Simulation summary

formula, space group, case, method, remark, result
a-In–Ga–Zn–O with cation ratio In:Ga:Zn = 2:1:2, -, "Zn atom (bonded to 4 O; to 5 O without the defect; 3.17 Å from the defect) at an O vacancy (charge +2; the missing O was bonded to 3 In; nearest metals In at 2.3 Å, In at 2.4 Å, In at 2.5 Å, Zn at 3.2 Å and In at 3.4 Å)", r2SCAN, such values missed their lab check; a learned potential made the glass; includes a lasting rearrangement of the glass, quadrupole coupling C_Q of ⁶⁷Zn 25.4 MHz; field-gradient asymmetry η 0.31
Ge diffusion along the Cu(111)/Ti-terminated TiN(111) coincidence interface, -, "4:3 surface unit cells, twist angle 30°, in-plane strain in TiN of -2.4% and -2.4%", RPBE, the same calculation in r2SCAN missed its lab check; an idealized interface, segregation energy from its most stable site in bulk Cu (negative if bound) -0.51 eV
ordered Hf0.5Zr0.5O2, Pc, "Ti_Hf-Sr_Hf complex, -2 charge state, polar o-phase, Hf and Zr ordered on alternate (001) planes", r2SCAN, such values missed their lab check, initial-state O 1s binding-energy shift from the perfect crystal (one atom 4.2 Å from the defect's centre) -0.53 eV
hexagonal IrAl3, P63/mmc, "rearranged defect that started as C on the Al site, starting from the Al site at Wyckoff position 4f", RPBE + defect scattering theory, not checked against measurements; the lattice has imaginary phonons in one or more functionals; may not be converged with the cell's size; a host atom left its site as it relaxed; may depend on the cell's size; another form has nearly the same energy, residual resistivity in the dilute limit (averaged over directions) 99.9 μΩ cm per at.%
wurtzite zinc(II) oxide, -, "vanadium incorporated on the Zn sublattice, charge +1, spin 1, about C3v symmetry, nucleus: Zn with 4 O at 1.95 to 2.04 Å, 3.22 Å from the atom with the most spin, mean of 3 alike", PBEsol on HSE06 geometries, the isotropic part lacks core polarization, isotropic ⁶⁷Zn hyperfine coupling a 5.09 MHz; axial ⁶⁷Zn hyperfine coupling b (A∥ = a + 2b) 0.19 MHz
bare Mo(110), -, "Ru atom (bonded to 5 O, and to 2 Mo of the surface) of intact adsorbed Ru(acac)3, coverage 0.65 per nm²", r2SCAN ΔSCF on r2SCAN+rVV10 geometries, "not checked against measurements; partly dissociated, with a bond stretched by over 18%; at best metastable, as a reacted form is lower; less sure for a transition metal in a compound", "core-level Ru 3d5/2 binding-energy shift (relative to Ru bonded to 10 C in gaseous RuCp2, after adding the adsorbate-free surface's work function) -0.81 eV; initial-state part of the Ru 3d5/2 shift (relative to Ru bonded to 10 C in gaseous RuCp2, after adding the adsorbate-free surface's work function) 2.11 eV; final-state (screening) part of the Ru 3d5/2 shift (relative to Ru bonded to 10 C in gaseous RuCp2, after adding the adsorbate-free surface's work function) -2.92 eV"
(111) face of bare platinum, -, "ordered monolayer of the alkyne C14H26 (R-C≡CH → RCC* + ½ H2, R = dodecyl)", rev-vdW-DF2, "not checked against measurements; a small difference, which magnifies errors", "reaction energy per added molecule (on going from 3.75 to 4.28 per nm², negative if favourable) -1.8 eV; reaction energy per added molecule (on going from 4.28 to 5.00 per nm², negative if favourable) -1.9 eV"
single layer of SnS-type PbGeSSe with Ge and Se in the upper sublayer and Pb and S in the lower sublayer, -, "in a form that is relaxed from a start with the two planes slid opposite ways, and the metals close together between the chalcogens, on the polar form's lattice", PBEsol, not checked against measurements, energy relative to the polar form 396.47 meV per 4-atom cell
"hydroxylated monoclinic ZrO2(-111), with 4.5 bridging OH per nm²", -, "C atom (bonded to 3 H and C; one of 2 alike) of intact adsorbed ZnEt2, coverage 0.75 per nm²", HSE06 ΔSCF on r2SCAN+rVV10 geometries, "its lab check passed, but had no case like this; a bond of the surface opens", "core-level C 1s binding energy (from the vacuum level of the adsorbate-free surface, calibrated to one measured line) 288.96 eV"
the gas-phase dissociative electron attachment e⁻ + Cr(CO)4(PF3) → Cr(CO)3(PF3)⁻ + CO, -, -, ωB97M-V//ωB97X-D3(BJ), not checked against measurements, thermochemical threshold energy at 0 K -0.22 eV
"Ge(100)-(2×1) passivated with one Cl per dimer atom, in which 4.7 Cl/nm² have been swapped for F", -, "removal of one surface atom as GeF2(g), 1.28 nm² surface cell", rev-vdW-DF2//r2SCAN+rVV10, not checked against measurements; an upper bound, "removal energy (at the easiest site found, with any ligands taken from the surface) 1.57 eV"
Rh(acac)3* + O* → Rh(CH3C(O)CHC(CH2)O)(acac)2* + OH* on Rh(100), -, acac: acetylacetonate, RPBE//rev-vdW-DF2, this method puts whole depositions too far uphill, reaction energy (each species adsorbed separately) -0.74 eV